Simulation summary

- cubic ScTiCo2 in Fm-3m, cubic: DFT (PBEsol) (remark: without LO-TO splitting) highest zone-center phonon 292 cm-1
- tetragonal Hf2IrCo2 in P4/mbm, tetragonal: PET-OMat-S (machine-learned potential) (remark: without LO-TO splitting) highest zone-center phonon 293 cm-1
- monoclinic Nb3WMo6 in P21/m, monoclinic: PET-OMAD-S (machine-learned potential) (remark: without LO-TO splitting) highest zone-center phonon 253 cm-1
- ZrGeSSe3 in Cmc21: PET-OMat-S+D3(BJ) (machine-learned potential) (remark: without LO-TO splitting) highest zone-center phonon 395 cm-1
- BaPtGa2 in R-3m: DFT (PBEsol) (remark: without LO-TO splitting) highest zone-center phonon 187 cm-1
- cubic Co8N in Fm-3m, cubic: DFT (PBEsol) (remark: without LO-TO splitting) highest zone-center phonon 608 cm-1
- Ta2Ni3Al in P63/mmc: MACE-MPA-0 (machine-learned potential) (remark: without LO-TO splitting) highest zone-center phonon 403 cm-1
- tetragonal Mn5Fe2Ni3 in P4/mmm, tetragonal: SevenNet-l3i5 (machine-learned potential) (remark: without LO-TO splitting) highest zone-center phonon 280 cm-1
- tetragonal LaMnRuP2 in I-4m2, tetragonal: DFT (PBEsol) (remark: without LO-TO splitting) highest zone-center phonon 415 cm-1
- hexagonal MgNi2In in P63/mmc, hexagonal: PET-OMat-S (machine-learned potential) (remark: without LO-TO splitting) highest zone-center phonon 307 cm-1
- orthorhombic LaPdZn2Si in Imm2, orthorhombic: PET-OMat-S (machine-learned potential) (remark: without LO-TO splitting) highest zone-center phonon 291 cm-1
- tetragonal Ti5Co3Al2 in P4/mmm, tetragonal: DFT (PBEsol) (remark: doubtful: it relaxed to a cell whose proportions differ from the given one's by over 8%; without LO-TO splitting) highest zone-center phonon 312 cm-1